Computed values

* α-GaN, boron–nitrogen complex ($\mathrm{B_{Ga}}$–$\mathrm{N_{i}}$), net charge -1 e: r2SCAN (remark: such values missed their lab check, which had only other elements) initial-state Ga 2p core-level shift ΔE$_B$ with respect to the perfect crystal for the atom at 2.3 Å from the defect centre -0.77 eV, ΔE$_B$(Ga 2p) relative to the perfect crystal (initial state, mean of 2 atoms 2.9 Å from the defect centre) -0.55 eV, average initial-state Ga 2p core-level shift (CLS, binding-energy scale) from pristine bulk for 2 atoms in the shell 3.2 Å from the defect center, lower in value of the shell's 2 environments -0.53 eV, initial-state Ga 2p core-level shift (CLS, binding-energy scale) from pristine bulk for one atom in the shell 3.2 Å from the defect center, higher in value of the shell's 2 site classes -0.42 eV, ΔE$_B$(Ga 2p) relative to the perfect crystal (initial state, mean of 2 atoms 3.6 Å from the defect centre) -0.36 eV